Computed values

Crystal; Symmetry; Method; Remark; Single-crystal elastic constant C44 [GPa]; VRH Poisson's ratio; Polycrystalline longitudinal sound velocity [km s⁻¹]; v_t (polycrystal) [km s⁻¹]; Elastic Debye temperature θ_D [K]
tetragonal La2 O2 Zn1; I4/mmm; PET-OMat-S (machine-learned potential); -; 16.46; 0.285; 3.777; 2.069; 244.3
Ca3Sc4O9; R-3; MACE-MPA-0 (machine-learned potential); -; 47.29; 0.288; 7.910; 4.316; 604.1
tetragonal Ga1 La1 Mn1; P4/nmm; SevenNet-0 (machine-learned potential); not the ground state; 8.97; 0.409; 2.948; 1.156; 137.9
rhombohedral Cu1 Sr2 Zn1; R3m; PET-OMat-S (machine-learned potential); -; 11.34; 0.258; 2.971; 1.698; 175.6